sulvanite-type Cu3TaS4 was studied in r²SCAN, where its magnetic moment per atom equals 0.00 μB per atom.

Sb2Se2S (space group R-3m) was studied in r2SCAN+D4, where its shear modulus μ equals 21 GPa and its Young modulus equals 52 GPa.

the MnCo3 (100) surface (space group Pmmn) was studied in r²SCAN, where its DFT-r2SCAN adsorption energy of atomic hydrogen equals -0.66 eV, its DFT-r2SCAN adsorption energy of atomic sulfur equals -2.33 eV and its r2SCAN adsorption energy of H relative to that of S equals 1.67 eV.

MgZnSi2As4 (space group I-4) was studied in r²SCAN, where its crystallographic density D_x equals 4.12 g/cm³, its decomposition energy ΔE_d (compound minus competing phases) equals 14 meV/atom and its cohesive energy equals 3.34 eV atom⁻¹.